DFT results

When FeCo2Rh3 (space group Cmmm) is calculated with r2SCAN, the bulk modulus is 214 GPa.
When GeReO4 (space group C2/m) is calculated with r2SCAN, the bulk modulus is 234 GPa.